First-principles data

When the 24 Zn atoms in non-crystalline In–Ga–Zn oxide with [In]:[Ga]:[Zn] = 1:3:2 (sample 6, generated by quenching, no defect introduced) is calculated with HSE06 on r2SCAN geometries (remark: such values missed their lab check; a learned potential made the glass), the mean absolute ⁶⁷Zn quadrupolar coupling constant C_Q over all sites is 22.7 MHz, the mean absolute value of C_Q (e²qQ/h) for ⁶⁷Zn in the 15 ZnO4 polyhedra is 24.3 MHz and the mean absolute value of C_Q (e²qQ/h) for ⁶⁷Zn in the 9 ZnO5 polyhedra is 20.2 MHz.
We ran DFT-r2SCAN on the 48 Zn atoms in amorphous In-Zn oxide (In:Zn = 1:2) (defect-free, quenched sample 3) (remark: such values missed their lab check; a learned potential made the glass) and found that its mean absolute ⁶⁷Zn quadrupolar coupling constant C_Q over all sites is 20.1 MHz, its mean absolute value of C_Q (e²qQ/h) for ⁶⁷Zn in the 39 ZnO4 polyhedra is 20.6 MHz and its mean absolute value of C_Q (e²qQ/h) for ⁶⁷Zn in the 8 ZnO5 polyhedra is 18.9 MHz.